| compound | space group | case | method | result |
|---|---|---|---|---|
| Ni$_2$PbGa$_2$ | P6$_3$/mmc, no. 194 | lattice parameters set to Pt$_2$PbGa$_2$ values | PBEsol+DMFT | largest lasting moment of a d shell in the paramagnet 0.062 μB; largest instantaneous moment of a d shell 0.991 μB; mass enhancement of the quasiparticles 1.233 |
| CrLi$_2$RbO$_4$ | I-42m | AFM, alternating (110) planes | v2-sregTM | net magnetic moment 0.00 μB/atom |
| In$_4$NAs$_3$ | Pmm2, no. 25 | biaxially strained by -0.75% in the (001) plane | SevenNet-0 (machine-learned potential) | energy relative to the unstrained cell 0.520 meV/atom; mean in-plane stress, positive in tension -0.431 GPa |
| RhAg$_2$Cu$_3$ | P3m1, no. 156 | - | WC | density of states within about 0.2 eV of the Fermi level 0.643 states/eV per atom |
| ZrBi2Sb | Cmc21 | - | HSE06 hybrid DFT | lowest optical phonon at the zone centre (negative if imaginary) 43.97 cm⁻¹ |
| ZnTiO3 | R-3 | R-3 order with 38% unlike pairs | HSE06 hybrid DFT | formation energy -2.54 eV/atom |
| AuMn$_3$N | P-4m2 | +3% (110) biaxial strain, out-of-plane dimension fixed | r2SCAN meta-GGA | mean distance to the nearest neighbour 2.218 Å; shortest distance from Au to its first shell of neighbours 2.869 Å; longest distance from Au to its first shell of neighbours 2.967 Å |
| Ag$_3$Cu$_2$NiSn$_2$ | R3m, no. 160 | 4 GPa | r2SCAN meta-GGA | lattice constant a 4.442 Å; lattice constant c 22.10 Å; density 9.851 g/cm³; mean distance to the nearest neighbour 2.625 Å; shortest distance from Cu to its first shell of neighbours 2.567 Å; longest distance from Cu to its first shell of neighbours 3.228 Å |
| AgAl2S3I | Cm | - | vdW-DF-C09 | mean electron effective mass 0.24 m_e |
| YHCl$_2$ | P6$_3$/mmc, no. 194 | uniaxial strain ∥ [1-100]: +1% | r²SCAN+D3(BJ) | lattice constant a 3.754 Å; lattice constant c 12.96 Å; density 3.396 g/cm³; mean distance to the nearest neighbour 2.464 Å; shortest distance from Y to its first shell of neighbours 2.155 Å; longest distance from Y to its first shell of neighbours 2.172 Å |
| Cd$_4$S$_2$SeTe | P3m1, no. 156 | - | DFT (PBEsol) | lattice constant a 4.284 Å; lattice constant c 14.02 Å; density 5.367 g/cm³; mean distance to the nearest neighbour 2.587 Å |
| Cs$_2$RbIrO$_6$ | Fm-3m, no. 225 | - | HSE06 hybrid DFT | computed smallest direct gap 1.457 eV |